Task: estimate the r2SCAN meta-GGA result for a regular Al-O bond near the interface of Al2O3 on Al0.25Ga0.75N(0001) (1.6 Å into the amorphous Al2O3 from interface 1, the Ga face, (0001), of Al0.25Ga0.75N against Al2O3, total charge 0, reaction: among the atoms of Al-O + HF, a step that breaks O-Al, Al-F, O-H and Al-F and forms O-H, O-Al, Al-F and Al-F) (remark: one path at one site in one model; a more direct path may be much lower; only H's modes are counted, with one too many at the saddle; not checked against measurements).
Answer: ZPE(TS) − ZPE(initial state), H isotope -0.051 eV, ΔZPE of the forward barrier for D -0.036 eV, zero-point energy correction to the reverse barrier for hydrogen -0.049 eV, change in reverse barrier height due to zero-point energy, D case -0.034 eV, reaction ZPE change, products minus reactants, with ¹H -0.002 eV and ZPE correction to the reaction energy (D) -0.002 eV

Q: What does DD-PBE0 give for a-In-Ga-Zn-O (In:Ga:Zn = 2:1:2) containing an H_i defect (remark: a learned potential made the glass; not checked against measurements; some of its traps are shallow in r2SCAN, and may ionise in a larger cell)?
A: The spread (1σ) of the +1/-1 defect transition level over sites is 0.25 eV and the σ of ε(+1/-1) over sites, after any downhill hop at each charge is 0.23 eV.

Q: What does LAK give for SrPd3O4 (space group Pm-3n) (structure optimized with r2SCAN) (remark: it has a gap, or nearly one, in some functional, so may be no metal)?
A: The G/A (ballistic) across (001) is 0.0546 ×10¹⁵ S/m², the G/A (ballistic) across (110) is 0.0563 ×10¹⁵ S/m² and the G/A (ballistic) across (111) is 0.0563 ×10¹⁵ S/m².

Q: What does r2SCAN-D4/SMD//B3LYP-D4 give for the wet-etch step in which HBr in water breaks the In-Sb bond of the InSb cluster model In(OH)2(H2O)-SbH2 (3 additional explicit water molecules, 1 M preassociated etchant, direct pathway without adduct formation) (remark: this method missed its lab check; includes the metal's uptake of water; the metal may hold too few waters)?
A: The ΔG of the reactant complex vs. separated reactants (25 °C) is -53.2 kJ/mol, the ΔG(TS1) vs. separated reactants (H transfer, 25 °C) is 55.9 kJ/mol, the free energy of the intermediate with respect to the isolated reactants at 25 °C (bond unbroken, no new group on the metal center except water) is 38.8 kJ/mol, the Gibbs energy of the second transition state relative to the separated reactants (In-Br forms and In-Sb breaks, 25 °C) is 55.1 kJ/mol and the G(product complex) − G(separated reactants) at 25 °C is 5.6 kJ/mol.

Task: estimate the r2SCAN meta-GGA result for the ISF lying in the (111) plane of InSb (indium antimonide) (space group F-43m) (3% out-of-plane compression, with work against the resulting constant stress counted in the energy, periodic array with 51 Å spacing) (remark: not checked against measurements).
Answer: theoretical energy gap Eg of the pristine crystal (no fault) 0.166 eV

Task: estimate the RPBE ΔSCF on r2SCAN+rVV10 geometries result for a C atom (bonded to 3 H and C) of intact adsorbed EtCOOH on half-monolayer (2×1) phase of O in triply coordinated sites on Mo(110) (at a coverage of 0.89/nm²) (remark: its lab check passed, but had no case like this).
Answer: EB(C 1s) (EF = 0, calibrated to one experimental line) 285.31 eV

Q: What does RPBE at r2SCAN's lattice give for the H_i–V_Si pair in alpha-quartz silica (space group P3221) (q = -3, point group C1) (remark: may depend on the cell's size and k-points)?
A: The length of the defect's H-O bond is 1.060 angstrom and the d(H···O) from the defect H to the closest acceptor it faces is 1.441 angstrom.

Q: What does PBE0-D3(BJ)//ωB97X-D3(BJ) give for the gas-phase dissociative electron attachment e⁻ + Ga(CH2Ph)Cl2 → GaCl2⁻ + CH2Ph (remark: not checked against measurements)?
A: The thermochemical threshold at 0 K is -0.42 eV.

Task: estimate the ωB97M-V//ωB97X-D3(BJ) result for cleavage of free TiCl3(OAc)⁺ into TiCl3 and OAc with the charge remaining on TiCl3 (remark: not checked against measurements).
Answer: 0 K dissociation energy 2.86 eV

Task: estimate the r2SCAN meta-GGA result for the H_i–C_O pair in monoclinic zirconia (space group P21/c) (charge +3, at a 3-fold site of O, C1 symmetry, atom: the defect's H, with 1 C and 1 Zr as neighbours).
Answer: C-H-Zr angle 98 °

Q: What does HSE06 ΔSCF on r2SCAN+rVV10 geometries give for an F atom (bonded to Mo, and to Al of the surface; one of 2 alike) of intact adsorbed MoF6 on bare α-Al2O3(0001) (coverage 0.73 per nm²) (remark: its lab check passed, but had no case like this; partly dissociated, with a bond stretched by over 18%; at best metastable, as a reacted form is lower; a bond of the surface opens)?
A: The F 1s XPS peak position on a binding-energy scale zeroed at the adsorbate-free surface's vacuum level and calibrated with one measured line is 691.01 eV.

Q: What does RPBE//rev-vdW-DF2 give for cyclo[C(CH)CCHCHCH](ads) on Pt(111) (remark: the same calculation in rev-vdW-DF2 missed its lab check)?
A: The formation energy referenced to gas-phase CH4 and H2 is 8.65 eV.